First-principles data

| Compound | Symmetry | Functional | Remark | Net moment [μB per atom] |
|---|---|---|---|---|
| TlLaF₄ | P4/mmm, No. 123 | HSE06 hybrid DFT | - | 0.00 |
| TaCo₃Ga₂ | P3̄m1, No. 164 | r2SCAN meta-GGA | - | 0.34 |
| Ca₃YTi₄O₁₂ | Im3̄m, No. 229 | r2SCAN+rVV10 | - | 0.00 |
| Er₃Cu₂Ga₃ | Cmcm, No. 63 | r2SCAN meta-GGA | 4f moments left out | 0.00 |
| ilmenite-type calcium tin oxide | - | r2SCANh | - | 0.00 |
| RhCu₄ | I4/m, No. 87 | r2SCAN meta-GGA | - | 0.00 |
| SrSb3 | C2/m | r2SCAN meta-GGA | - | 0.00 |
| Ca2TeS | R3m | r2SCAN+rVV10 | - | 0.00 |
| chalcopyrite cadmium silicon arsenide | I4̄2d, No. 122 | HSE06+D3 | - | 0.00 |
| BaCaSi | Pnma, No. 62 | HSE06 hybrid DFT | - | 0.00 |
| olivine-type CaCoGeO₄ | - | r2SCAN+U | the magnetic order is undecided | 0.43 |
| TiNbB | Cmcm | r2SCAN meta-GGA | - | 0.00 |
| LiCu₆ | R3̄, No. 148 | r2SCAN meta-GGA | - | 0.00 |
| ordered Mg₀.₅Zn₀.₅S | P4̄m2, No. 115 | HSEsol | - | 0.00 |
| CoPdAs₄ | P2₁/c, No. 14 | r2SCAN meta-GGA | - | 0.00 |
| Ruddlesden–Popper Sr₃Ti₂O₇ | - | r2SCAN+U | - | 0.00 |
| PbGeSe₂ | Pm, No. 6 | r2SCAN+rVV10 | - | 0.00 |
| Ag₂MgSiS₄ | Pc, No. 7 | r2SCANh | - | 0.00 |
| Zr3Rh5 | Cmcm | r2SCAN meta-GGA | - | 0.00 |
| Ce₄Fe₃B₆ | R3̄m, No. 166 | r2SCAN meta-GGA | - | 0.00 |
| Ra3GaSbO7 | I4mm | r2SCAN meta-GGA | - | 0.00 |
| BaTi2O5 | Cmcm | r2SCAN meta-GGA | - | 0.00 |
| Na₂Sn₄O₉ | P3̄c1, No. 165 | r2SCAN meta-GGA | - | 0.00 |
| Ba2SiSe4 | P21/m | r2SCAN meta-GGA | - | 0.00 |